Computed values

crystal & system & method & longest N–H bond in the adsorbed species [Å] \\
\hline
N2H4 adsorbed on Mo(110) precovered with 2.9 (CH3)3CN per nm² & 1.75 nm² cell & rev-vdW-DF2 & 1.03 \\